Calculated properties

a single Rh adatom at an A step (with a square microfacet) of Au(111); r2SCAN+rVV10 (remark: this method missed its lab check on barriers; the adatom is metastable, as it's lower once it enters or rearranges the surface); hopping barrier on the upper terrace 0.117 eV; hopping barrier along the step's foot 0.669 eV; barrier for descending the step by a hop, from its upper edge 0.539 eV; Ehrlich-Schwoebel barrier by a hop (descent saddle less terrace saddle) 0.352 eV; barrier for descending the step by exchange, from its upper edge 0.023 eV; Ehrlich-Schwoebel barrier by exchange (descent saddle less terrace saddle) -0.164 eV
stepped Cu(100) surface with a single Mg adatom at a close-packed step; RPBE (remark: the same calculation in r2SCAN+rVV10 missed its lab check on barriers); hopping barrier on the upper terrace 0.266 eV; hopping barrier along the step's foot 0.183 eV; barrier for descending the step by a hop, from its upper edge 0.443 eV; Ehrlich-Schwoebel barrier by a hop (descent saddle less terrace saddle) 0.282 eV; barrier for descending the step by exchange, from its upper edge 0.495 eV; Ehrlich-Schwoebel barrier by exchange (descent saddle less terrace saddle) 0.334 eV
a single Co adatom at a close-packed step of Pt(100); PBEsol (remark: the same calculation in r2SCAN+rVV10 missed its lab check on barriers); hopping barrier on the upper terrace 1.149 eV; hopping barrier along the step's foot 0.841 eV; barrier for descending the step by a hop, from its upper edge 1.184 eV; Ehrlich-Schwoebel barrier by a hop (descent saddle less terrace saddle) 0.122 eV; barrier for descending the step by exchange, from its upper edge 0.842 eV; Ehrlich-Schwoebel barrier by exchange (descent saddle less terrace saddle) -0.220 eV
stepped Ta(110) surface with a single Nb adatom at a close-packed step; RPBE (remark: the same calculation in r2SCAN+rVV10 missed its lab check on barriers); hopping barrier on the upper terrace 0.411 eV; hopping barrier along the step's foot 0.463 eV; barrier for descending the step by a hop, from its upper edge 1.791 eV; Ehrlich-Schwoebel barrier by a hop (descent saddle less terrace saddle) 1.265 eV; barrier for descending the step by exchange, from its upper edge 0.375 eV; Ehrlich-Schwoebel barrier by exchange (descent saddle less terrace saddle) -0.151 eV
a single Nb adatom at an A step (with a square microfacet) of Re(0001); RPBE (remark: the same calculation in r2SCAN+rVV10 missed its lab check on barriers); hopping barrier on the upper terrace 0.308 eV; hopping barrier along the step's foot 0.488 eV; barrier for descending the step by a hop, from its upper edge 0.825 eV; Ehrlich-Schwoebel barrier by a hop (descent saddle less terrace saddle) 0.760 eV; barrier for descending the step by exchange, from its upper edge 0.627 eV; Ehrlich-Schwoebel barrier by exchange (descent saddle less terrace saddle) 0.562 eV
a single In adatom at a close-packed step of Ni(100); r2SCAN+rVV10 (remark: this method missed its lab check on barriers); hopping barrier on the upper terrace 0.332 eV; hopping barrier along the step's foot 0.270 eV; barrier for descending the step by a hop, from its upper edge 0.602 eV; Ehrlich-Schwoebel barrier by a hop (descent saddle less terrace saddle) 0.452 eV; barrier for descending the step by exchange, from its upper edge 0.978 eV; Ehrlich-Schwoebel barrier by exchange (descent saddle less terrace saddle) 0.827 eV
a single Al adatom at a B step (with a triangular microfacet), with Ta in every second site of its edge, of Al(111); PBEsol (remark: the same calculation in r2SCAN+rVV10 missed its lab check on barriers; the added element's arrangement is assumed); hopping barrier on the upper terrace 0.005 eV; hopping barrier along the step's foot 0.489 eV; barrier for descending the step by a hop, from its upper edge 0.214 eV; Ehrlich-Schwoebel barrier by a hop (descent saddle less terrace saddle) -0.128 eV; barrier for descending the step by exchange, from its upper edge 0.112 eV; Ehrlich-Schwoebel barrier by exchange (descent saddle less terrace saddle) -0.230 eV
isolated Fe atom adsorbed at the B-type ledge of Hf(0001) (triangular microfacet geometry); r2SCAN+rVV10 (remark: this method missed its lab check on barriers; the adatom is metastable, as it's lower once it enters or rearranges the surface; functionals disagree on its spin; the slab's magnetism may be an artefact); hopping barrier on the upper terrace 0.079 eV; hopping barrier along the step's foot 0.220 eV; barrier for descending the step by a hop, from its upper edge 1.136 eV; Ehrlich-Schwoebel barrier by a hop (descent saddle less terrace saddle) 1.092 eV